Calculated properties

Formula, Symmetry, System, Method, Remark, Isotropic component of the phosphorus-31 hyperfine tensor [MHz], ³¹P anisotropic hyperfine coupling constant b (A∥ = a + 2b) [MHz]
zinc-blende GaP, F-43m, "pair made of a Ga-site vacancy and a S dopant on a P site, charge 0, spin 1, about C3v symmetry, nucleus: P with 4 Ga at 2.36 to 2.38 Å, 3.93 Å from the atom with the most spin, mean of 6 alike", DFT-HSE06, the isotropic part lacks core polarization, 14.2, 8.06